DFT results

Compound  Space group  Case  Functional  Density of states within about 0.2 eV of the Fermi level [states/eV per atom]  Energy relative to the unstrained cell [meV/atom]  Mean in-plane stress, positive in tension [GPa]
tetragonal ZrTiPd  P4/nmm  under biaxial strain of -0.8% in the (001) plane  DFT (PBEsol)  0.889  1.060  -0.560